crystal, case, theory, remark, result
"Ir(111), with a quarter layer of O in fcc hollows (2×2)", "C atom (bonded to F and 2 C, and to Ir of the surface; one of 2 alike) of intact adsorbed hexafluorobutadiene, coverage 0.98 per nm²", PBEsol ΔSCF on r2SCAN+rVV10 geometries, "its lab check passed, but had no case like this; at best metastable, as a reacted form is lower; a bond of the surface opens", binding energy Eb of the carbon 1s level with respect to the Fermi energy after calibration to one experimental line 286.32 eV
bare RuAl(110) surface, "C atom (bonded to H and 2 C, and to Ru of the surface) of intact adsorbed NiCp2, coverage 1.00 per nm²", PBEsol ΔSCF on r2SCAN+rVV10 geometries, "its lab check passed, but had no case like this; partly dissociated, with a bond stretched by over 18%", binding energy Eb of the carbon 1s level with respect to the Fermi energy after calibration to one experimental line 284.08 eV
"α-Al2O3 (0001) (hydroxylated, bridging OH: 15.3 nm⁻²)", "C atom (bonded to 3 H and C; one of 3 alike) of intact adsorbed AlEt3, coverage 0.73 per nm²", r2SCAN ΔSCF on r2SCAN+rVV10 geometries, "its lab check passed, but had no case like this", BE(C 1s) relative to E_vac of the surface prior to adsorption (single-line experimental calibration) 288.61 eV
"Si(100)-(2×1):H,NH2 with one of each on every dimer and all NH2 along the same edge of the row", "C atom (bonded to 3 H and In; one of 3 alike) of intact adsorbed InMe3, coverage 0.85 per nm²", HSE06 ΔSCF on r2SCAN+rVV10 geometries, "its lab check passed, but had no case like this", BE(C 1s) relative to E_vac of the surface prior to adsorption (single-line experimental calibration) 287.38 eV